formula	space group	system	theory	remark	result
orthorhombic C₆H₁₅Cl₃CuN₂O	Pna2₁	at a pressure of 1.5 GPa	B1WC	-	magnetization M 0.04 μB per atom
orthorhombic Co₅Mn₃	Pmm2	-	r²SCAN	-	magnetization M 2.08 μB per atom
monoclinic Se₂Sr	C2/c	-	GGA-PBEsol	-	avg. NN distance at the Sr site (8 neighbors) 3.153 Å
rhombohedral Mg₂O₆SiZr	R3	-	GGA-PBEsol	-	θD from elastic constants 776.8 K
tetragonal CaCoNiPb₂	P4₂/mmc	-	v2-sregTM	-	N(E) within ~0.2 eV of EF 0.571 states/eV per atom; spin polarization near the Fermi level 4.45 %; largest single-site spin moment (m_max) 1.280 μB
YAlB2O6	R-3	-	GGA-PBEsol	-	average electron effective mass 1.40 m₀
tetragonal GaRu₄Sc₂Tl	P4/mmm	-	vdW-DF2	-	formation energy from the elements -0.18 eV atom⁻¹
orthorhombic Cr₂Pd₃Pt₃	Fmmm	treated as non-magnetic	DFT-LDA	doubtful: it includes the strain energy of another functional's geometry	total energy with respect to the ferromagnetically initialized calculation 588.1 meV per Cr atom
tetragonal Ag₅Ni₄	I4/mmm	constrained to the Ni₄Cu₅ lattice	r²SCAN+rVV10	-	N(E) within ~0.2 eV of EF 0.770 states/eV per atom
C4N5O3	P-1	at 4.5 GPa	r²SCAN+D3(BJ)	-	N(E) within ~0.4 eV of EF 0.198 states/eV per atom
WC-type niobium nitride	-	-	TASK	-	N(E) within ~0.2 eV of EF 0.075 states/eV per atom
triclinic ordered ZnPbAs₀.₅PSb₀.₅	P1	-	PET-MAD-S 1.6 (machine-learned potential)	-	lowest optical phonon frequency at Γ (imaginary shown as negative) 52.98 cm⁻¹